| formula | space group | case | measured | functional | remark | result |
|---|---|---|---|---|---|---|
| monoclinic NaGaTeSe | Cc, no. 9 | - | - | r²SCAN+rVV10 | - | density 4.33 g/cm³; energy above competing phases 10 meV/atom; cohesive energy 3.18 eV/atom |
| orthorhombic LaAl | Cmcm, no. 63 | - | - | phonons alone in PBEsol, at 300 K | - | mean free path of electrons at 300 K 6.7 nm |
| rhombohedral Zr₂PTe₂ | R3̄m, no. 166 | - | - | r²SCAN, from the optical spectrum | - | plasma energy of the free electrons 3.50 eV |
| rhombohedral La₂CuFeO₆ | R3̄, no. 148 | - | - | r²SCAN+U | - | calculated band gap 0.64 eV |
| Li2RhCu | R-3m | - | - | DFT-r2SCAN | the magnetic order is undecided | net moment 0.00 μB/atom |
| orthorhombic Sr₄Nb₃O₉ | Immm, no. 71 | - | - | r²SCAN+rVV10 | the magnetic order is undecided | net moment 0.00 μB/atom |
| ScOCl | R-3m | - | - | DFT-HSE06 | - | calculated band gap 5.11 eV |
| tetragonal CuGaCl₄ | P4̄2c, no. 112 | - | - | rev-vdW-DF2 | - | density 3.14 g/cm³; energy above competing phases -31 meV/atom |
| rhombohedral BaAlH₄Br | R3m, no. 160 | - | - | DFT-r2SCAN | - | net moment 0.00 μB/atom |
| cubic silver antimony diselenide | Fd3̄m, no. 227 | - | AgSbSe2 (Fm-3m): formation enthalpy = -91 kJ/mol (298 K, EMF) | r²SCAN+rVV10 | - | energy of formation -0.22 eV/atom |
| RePt4 | I4/m | - | - | DFT-r2SCAN | - | volume 15.0 Å³/atom |
| trigonal LuScAl₂O₆ | P31m, no. 157 | ISPIN = 1 | - | DFT-r2SCAN | - | calculated band gap 4.87 eV |
| rhombohedral TaNbCCl₂ | R3m, no. 160 | - | - | r²SCAN+rVV10 | - | calculated band gap 0.00 eV |
| LaBO3 | Pnma | - | - | r²SCAN+rVV10 | without LO-TO splitting | top optical phonon 1379 cm-1 |
| tetragonal YInAl₂ | P4/mmm, no. 123 | - | - | DFT-PBE | - | volume 21.2 Å³/atom |
| LiMgPt2Sb2 | I-42d | - | - | DFT-r2SCAN | - | net moment 0.00 μB/atom |
| monoclinic lutetium oxide hydroxide | P2₁/m, no. 11 | - | - | DFT-HSE06 | - | calculated least direct gap 5.64 eV |
| SrCaPd | Pnma | - | - | DFT-r2SCAN | - | width of the hyperbolic range of photon energy 0.00 eV; chroma C* 18; lightness L* 80; redness a* -1; yellowness b* 18; least plasma energy over polarisations 2.65 eV |
| trigonal Sr₁₉V₁₂O₄₉ | P3, no. 143 | - | - | DFT-HSE06 | - | calculated least direct gap 2.90 eV |
| Rb2UZrO6 | P4/mmm | - | - | DFT-r2SCAN | - | volume 15.3 Å³/atom |
| tetragonal K₂PtO | P4/mmm, no. 123 | - | - | DFT-HSE06 | - | calculated band gap 2.02 eV |
| tetragonal CaZn₄O₅ | I4̄, no. 82 | - | - | DFT-r2SCAN | - | density-of-states mass of the electrons 0.28 mₑ; electron mass in the lightest direction 0.29 mₑ; electron mass in the heaviest direction 0.30 mₑ; electrons' distance to the next band at their edge 4.29 eV; density-of-states mass of the holes 4.65 mₑ; hole mass in the lightest direction 2.44 mₑ |
| monoclinic Hg₃TiMoO₂F₈ | Pc, no. 7 | - | - | r²SCAN with independent particles and HSE06's gap, at 589 nm | - | birefringence at 589 nm, if that lies below the direct gap 0.607; refractive index at 589 nm, if that lies below the direct gap 2.14 |
| orthorhombic indium antimony telluride | Immm, no. 71 | - | - | anisotropic Eliashberg theory in PBEsol | - | superconducting temperature by anisotropic Eliashberg theory 0.2 K |